Calculated properties

Formula	Symmetry	System	Theory	Remark	Result
hydroxylated α-cristobalite SiO2(101) (single silanols, 4.9 OH/nm²)	-	O atom (in C2H8NOSi; bonded to H and Si; accepting an H bond from O, donating an H bond to O) of the adsorbed product of the step O-SiH(NMe2)2* + H2O → O-SiH(NMe2)(OH)* + HNMe2 (earlier: SiH(NMe2)3 binds at O-H and loses NMe2 as HNMe2), coverage 0.61 per nm²	HSE06 ΔSCF on r2SCAN+rVV10 geometries	its lab check passed, but had no case like this; the product may have lower forms	core-level O 1s binding energy (from the vacuum level of the adsorbate-free surface, calibrated to one measured line) 538.34 eV; core-level O 1s binding-energy shift (relative to the substrate's own line) 0.39 eV
Mo3B2	P4/mbm, tetragonal	r2SCAN structure	PBEsol	-	ballistic conductance per area (across the (001) plane) 0.769 ×10¹⁵ S/m²; ballistic conductance per area (across the (100) plane) 0.904 ×10¹⁵ S/m²; ballistic conductance per area (across the (110) plane) 0.877 ×10¹⁵ S/m²; ballistic conductance per area (across the (101) plane) 0.771 ×10¹⁵ S/m²; ballistic conductance per area (across the (111) plane) 0.786 ×10¹⁵ S/m²
InGaZnO4 (amorphous, low density, 4.75 g/cm³)	-	Ga atom (bonded to 4 O; 2.78 Å from the defect) at interstitial H (charge -1; as H on metal; nearest metals In at 1.8 Å, Ga at 2.8 Å, In at 3.1 Å, In at 3.1 Å and Zn at 3.2 Å)	r2SCAN	such values missed their lab check; a learned potential made the glass; usually not the lowest form at this charge	quadrupole coupling C_Q of ⁷¹Ga 6.1 MHz; field-gradient asymmetry η 0.52
clean (0001) surface of ruthenium	-	reaction Ru(EtCp)(dmpd) → C14H19Ru* + H* (by C-H scission; Ru(EtCp)(dmpd) = (2,4-dimethylpentadienyl)(ethylcyclopentadienyl)ruthenium) at a full inhibitor layer of 3-hexyne (bound by hexyne → C6H9* + ½ H2; 3.2 per nm²), 1.57 nm² cell, gas at 10 Pa	transition-state theory on r2SCAN+rVV10	not checked against measurements; with estimated vibrations	Arrhenius activation energy of the reaction from the adsorbed state (250 °C) 1.99 eV; log10 of the prefactor of the reaction from the adsorbed state in s⁻¹ (250 °C) 14.0; log10 of the rate constant of the reaction from the adsorbed state in s⁻¹ (250 °C) -5.1; log10 of the reaction probability per collision (250 °C) -18.2
a-Al2O3 slab with 7.2 surface OH per nm²	-	reaction O-H* + Mo(MeCp)(CO)2(NO) → O-Mo(CO)2(NO)* + MeCpH (Mo(MeCp)(CO)2(NO) = dicarbonyl(methylcyclopentadienyl)(nitrosyl)molybdenum) at a full inhibitor layer of (dimethylamino)trimethylsilane (bound by SiMe3(NMe2) + H* → SiC3H9* + C2H7N; 2.7 per nm²), less one molecule per cell,, 1.11 nm² cell, gas at 10 Pa	transition-state theory on ωB97M-V//r2SCAN+rVV10	not checked against measurements; an unconfirmed saddle; one patch of a glass that a learned potential made; the slab has a lower form; with estimated vibrations	log10 of the rate constant of the reaction from the adsorbed state in s⁻¹ (250 °C) -6.7
a-InGaZnO (In:Ga:Zn = 1:2:1)	-	O atom (neighbours Ga at 1.92 Å (which has 4 O), Zn at 1.99 Å (4 O), Ga at 2.06 Å (3 O), In at 2.39 Å (6 O); 3.6 Å from the defect) at an O vacancy (charge 0; the missing O was bonded to 3 Ga; nearest metals Ga at 1.6 Å, Ga at 1.8 Å, Ga at 2.4 Å, Zn at 2.7 Å and Ga at 3.5 Å)	LAK with a full core hole on r2SCAN geometries	such values missed their lab check; a learned potential made the glass	shift of the onset of the O K-edge absorption (relative to the same atom without the defect) 0.24 eV; shift of the centroid of the O K-edge absorption (relative to the same atom without the defect) -0.19 eV
beta-Si3N4 (0001) surface bearing 6.0 NH2 and 6.0 NH per nm²	-	etch step (*N)2(*NH)SiF + H2O(g) → (*N)2SiF(OH)···*NH2 (H2O adding across the Si-N back bond (to *NH)), 1.50 nm² cell	rev-vdW-DF2//r2SCAN+rVV10	not checked against measurements	adsorption energy before reaction (negative if bound) -0.40 eV; reaction energy (from the separated reactants to the product) 0.61 eV
Al-doped tetragonal (P42/nmc) HfO2 with Al on 6.25% of cation sites and compensating vacancies on 1.56% of O sites	-	clamped to the polar phase's (111) plane at +3% biaxial strain, in its own lowest orientation, one quasi-random Hf30Al2O63 cell	LDA	not checked against measurements; the tetragonal cell is distorted, and is tetragonal only on average	shortest edge of the pseudocubic cell 5.028 Å; middle edge of the pseudocubic cell 5.038 Å; longest edge of the pseudocubic cell 5.164 Å
reaction Al(N(CH3)2)(CH3)2* → Al(CH3)2* + N(CH3)2* on Mo(110)	-	-	harmonic transition-state theory on r2SCAN+rVV10//rev-vdW-DF2	the same calculation in rev-vdW-DF2 missed its lab check on barriers	log10 of the forward rate constant in s⁻¹ (200 °C) 7.8; log10 of the forward rate constant in s⁻¹ (300 °C) 8.6; log10 of the forward rate constant in s⁻¹ (400 °C) 9.2; log10 of the backward rate constant in s⁻¹ (300 °C, per site at unit coverages) 7.4; log10 of the reaction probability per collision from the gas (300 °C) 0.0
interstitial F in amorphous In-Ga oxide (In:Ga = 3:1)	-	charge -1, as a fluoride ion, with F bonded to In at 2.25 Å, In at 2.36 Å, In at 2.37 Å	r2SCAN	a learned potential made the glass	highest harmonic wavenumber of the defect's atoms, with the host held 362 cm-1; Bader charge of that F -0.82 e
Heusler YAu2In	Fm-3m	-	RPBE + Boltzmann transport with electron-phonon scattering	the same calculation in r2SCAN missed its lab check	phonon-limited resistivity at 295 K 19.3 μΩ cm; electron mean free path at 295 K, as ρλ over the phonon-limited resistivity 6.12 nm
Si0.5Ge0.5(100)-(2×1), with one Cl on each dimer atom	-	reaction SiH4 → SiH3* + H* (opening one of the surface's Si-Ge bonds), 1.22 nm² cell	optB88-vdW//r2SCAN+rVV10	not checked against measurements; one random arrangement of the alloy	reaction energy (from the separated reactants to the adsorbed products) 0.33 eV
vacuum-separated HfO2 (100) slab containing 6 cation planes and constructed from the antipolar orthorhombic structure (space group Pbca)	-	indexed on a 10.0 × 5.2 × 5.0 Å cell, with 2 HCl taken up on each face per 26 Å² cell	r2SCAN+rVV10	not checked against measurements	mean bond length in cation layer 1 (counted from the surface, mean of both faces) 2.204 Å; mean bond length in cation layer 2 (counted from the surface, mean of both faces) 2.130 Å; mean bond length in cation layer 3 (counted from the surface, mean of both faces) 2.132 Å
bare W(110)	-	reaction Mo(C6H6)2 → C12H11Mo* + H* (by C-H scission) at a full inhibitor layer of aniline (bound by aniline → C6H6N* + ½ H2; 2.0 per nm²), 1.48 nm² cell, gas at 10 Pa	transition-state theory on r2SCAN+rVV10	not checked against measurements; a spectator ligand has slipped on or left its metal; a structure isn't fully relaxed; an unconfirmed saddle; other bonds change too; with estimated vibrations	log10 of the reaction probability per collision (250 °C) -5.5
Cu2Al3	P-3m1	Al vacancy	RPBE	the same calculation in r2SCAN missed its lab check on diffusion in compounds; its lowest form is Cu vacancy plus Cu on Al's site	effective formation energy (stoichiometric crystal at 300 °C) 0.18 eV
4H-carborundum	-	vacancy on the Si sublattice, 4H polytype, charge -1, spin 3/2, on the hexagonal site of Si, about C3v symmetry, nucleus: Si with 4 C at 1.88 to 1.89 Å, 4.74 Å from the atom with the most spin, mean of 3 alike	PBEsol on HSE06 geometries	the isotropic part lacks core polarization	isotropic ²⁹Si hyperfine coupling a 0.54 MHz; axial ²⁹Si hyperfine coupling b (A∥ = a + 2b) -0.06 MHz